First-principles data

HSE06 ΔSCF on r²SCAN geometries predicts that the metal atom (of those within 4 Å) whose 1s level changes most at interstitial H (charge +1) in amorphous In-Ga-Zn oxide (In:Ga:Zn = 10:1:1) (remark: not checked against measurements; a learned potential made the glass; some sites aren't minima in HSE06; some sites include a lasting rearrangement of the glass) has an In 3d ΔBE spread (1σ over the 10 selected sites that are In) of 0.27 eV.
r²SCAN ΔSCF gives the nearest metal to an H on metal at an O vacancy holding one H (charge +1) in non-crystalline InGaZnO4 (remark: not checked against measurements; a learned potential made the glass; some sites aren't minima in HSE06; some sites include a lasting rearrangement of the glass) an In 3d ΔBE spread (1σ over the 9 selected sites that are In) of 0.25 eV and a Zn 2p ΔBE spread (1σ over the 17 selected sites that are Zn) of 0.35 eV.
r²SCAN ΔSCF gives a metal with a share of the trapped electrons at an O vacancy holding one H (charge -1; with two electrons trapped on metals) in amorphous indium gallium zinc oxide with an atomic ratio of In:Ga:Zn = 1:1:2 (remark: not checked against measurements; a learned potential made the glass; most sites may ionize in a larger cell; most sites include a lasting rearrangement of the glass; most sites are probably less stable than at charge +1) an In 3d ΔBE spread (1σ over the 14 selected sites that are In) of 0.25 eV.
HSE06 ΔSCF on r²SCAN geometries gives the nearest metal to an H on metal at an O vacancy holding one H (charge +1) in amorphous indium gallium zinc oxide with an atomic ratio of In:Ga:Zn = 4:2:3 (remark: not checked against measurements; a learned potential made the glass) an In 3d ΔBE spread (1σ over the 7 selected sites that are In) of 0.36 eV.